Simulation summary

diffusion Monte Carlo on cohesion (with LDA's fixed nodes) predicts that K8Sb2Se (Immm, #71) has a cohesive energy by diffusion Monte Carlo of 2.08 eV per atom.